First-principles data

cubic diamond (C), substitutional Pb impurity (Pb<sub>C</sub>)
functional: r²SCAN
Q<sub>Bader</sub>(Pb), q = +1: 1.40 e
Q<sub>Bader</sub>(Pb), q = 0: 1.36 e

2H-WS<sub>2</sub> (P6<sub>3</sub>/mmc, no. 194), Pb at the W position (Pb<sub>W</sub>)
functional: r2SCAN+rVV10
remark: this charge state isn't settled
Q<sub>Bader</sub>(Pb), q = 0: 1.18 e

diamond cubic Si, substitutional Pb impurity (Pb<sub>Si</sub>)
functional: r²SCAN
remark: may be far off, from a poor partition
Q<sub>Bader</sub>(Pb), q = 0: -0.19 e